Simulation summary

With r2SCAN+rVV10, we obtain for Zn11PdTe8Se4 in P1 a formation energy of -0.5 eV/atom.
Calculations on V₁₂O₁₉ in P-1 with r2SCAN meta-GGA yield a formation energy of -2.6 eV/atom.
With r2SCAN meta-GGA, we obtain for Ni2Pt in Cmcm a formation energy of -0.1 eV/atom.
With HSE06 hybrid DFT, we obtain for Na5InO4 in Pmmn a formation energy of -1.4 eV/atom.
Calculations on NdSc4BiSb4 in I4/m with r2SCAN meta-GGA yield a formation energy of -1.1 eV/atom.
Calculations on ordered Mg₀.₂₅Cd₀.₇₅O in R-3m with r2SCAN meta-GGA yield a formation energy of -1.6 eV/atom.
Calculations on V₃KO₈ in P2₁/m with r2SCAN meta-GGA yield a formation energy of -2.5 eV/atom.
With r2SCAN meta-GGA, we obtain for Ca7Al4Ge6 in C2/m a formation energy of -0.6 eV/atom.